Calculated properties

With harmonic transition-state theory on r2SCAN+rVV10//rev-vdW-DF2, we obtain for the reaction SiHCl3* → SiHCl2* + Cl* on Si-terminated NbSi2(10-12) precovered with 3.9 CH3O per nm² (1.53 nm² cell) (remark: the same calculation in rev-vdW-DF2 missed its lab check on clean surfaces' barriers; the path may rise further; only an estimate, as no saddle converged; may be too fast, as any rise to the separated fragments isn't counted) a log10 of the reactive sticking probability at 300 °C, assuming no blocking by the layer of -3.4. With harmonic transition-state theory on optB88-vdW//rev-vdW-DF2, we obtain for the decomposition of surface-bound HCHO to surface-bound CH2 and O on Ir(111) with 2.9 coadsorbed CH2CHCH2 per nm² (lateral cell area: 1.03 nm²) (remark: the same calculation in rev-vdW-DF2 missed its lab check on clean surfaces' barriers; any barrier to entering the layer is left out) a log10 of the reactive sticking probability at 300 °C, assuming no blocking by the layer of -4.6.